| compound | space group | case | functional | remark | most stable charge state (at the core, Fermi level at mid-gap) [e] | most stable charge state (in the bulk, Fermi level at mid-gap) [e] |
|---|---|---|---|---|---|---|
| SiC | P63mc | interstitial He at the C core of the basal 90° Shockley partial, 4H polytype, Burgers vector 1/3⟨1-100⟩, line along ⟨11-20⟩, glide plane (0001), core structure: glide set, with the double-period reconstruction, one defect per 12.3 Å of line | HSE06 on r2SCAN geometries | not checked against measurements | 0.00 | 0.00 |